Computed values

crystal & symmetry & method & remark & magnetic moment [Bohr magnetons per atom] \\
\hline
Au2 In5 Rb1 & Immm, orthorhombic & r²SCAN & - & 0.00 \\
Ca24 Cd1 Mg7 O32 & Fmmm, orthorhombic & r2SCAN0 & - & 0.00 \\
Au3 La1 Zn2 & Cmcm, orthorhombic & r²SCAN & - & 0.00 \\
GaTe & R-3m & vdW-DF3-opt2 & - & 0.00 \\
Cs1 O6 Sb1 Te1 & P312, trigonal & HSE06 & - & 0.00 \\
Ag3 Al1 Mg1 & P4/mmm, tetragonal & r²SCAN & - & 0.00 \\
Rb3 Se5 & P1, triclinic & r2SCAN+rVV10 & - & 0.00 \\
Pd4AgAu3 & I4/mmm & r²SCAN & - & 0.00 \\
Al5 Cu1 & P4/mmm, tetragonal & LDA & - & 0.00 \\
Ge1 La1 Sb1 & Cmcm, orthorhombic & r²SCAN & - & 0.00 \\
Al4 Mn1 & I4/m, tetragonal & r²SCAN & - & 0.00 \\
Ni2 Sn1 Tb2 & P4/mbm, tetragonal & r2SCAN+rVV10 & 4f moments left out & 0.00 \\
NaPt4Si4 & I422 & r²SCAN & - & 0.00 \\
In2 La6 O1 & Fm$\bar{3}$m, cubic & r2SCAN+rVV10 & the magnetic order is undecided & 0.00 \\
Mg16 S8 Se15 Te1 Zn8 & P1, triclinic & r2SCANh & - & 0.00 \\
Ba1 Cu1 La1 Te3 & Pnma, orthorhombic & r2SCAN+rVV10 & - & 0.00 \\
La4Te3S & R-3m & r²SCAN & - & 0.00 \\
As7 Ca5 Ni9 & P$\bar{6}$, hexagonal & r²SCAN & - & 0.00 \\
Y3MgZn4 & P4/mmm & r2SCAN+rVV10 & - & 0.00 \\
Al2 Ga1 Ge1 Pr2 & Pmm2, orthorhombic & r2SCAN+rVV10 & 4f moments left out & 0.00 \\
Li16 Mn7 Nb1 O48 Te8 & P1, triclinic & r2SCAN+U & - & 0.28 \\
B2 Fe3 U1 & P6/mmm, hexagonal & r²SCAN & - & 0.20 \\
Pb8 Te1 & I4/mmm, tetragonal & r2SCAN+rVV10 & - & 0.00 \\
ZrNi2Ge3 & I4/mmm & r²SCAN & - & 0.00 \\
Ag3BiSe4 & P21/c & r2SCANh & - & 0.00 \\
Ca8La8Mn7Fe8ScO48 & P1 & r2SCAN+U & - & 0.75 \\
Ag2 O7 P2 Pb1 & P$\bar{1}$, triclinic & HSE06 & - & 0.00 \\
Bi2 S6 Ta3 & P6$_3$/mcm, hexagonal & r²SCAN & - & 0.00 \\
In3Te2Se2 & P-3m1 & r2SCAN+rVV10 & - & 0.00 \\
α-LiGaO$_2$ & - & r²SCAN & - & 0.00 \\
β-Ta$_2$H & - & r²SCAN & - & 0.00 \\
Ag7 Bi1 F48 K24 & P$\bar{1}$, triclinic & r²SCAN & the magnetic order is undecided & 0.07 \\